With PBE, we obtain for TaVS5 [Pmm2, orthorhombic] (external pressure of 3 GPa) (remark: doubtful) a volume of 20.8 Å³ per atom.
Calculations on K3PS4 [I-42m, tetragonal] with PBEsol yield an electron effective mass of 0.49 electron masses.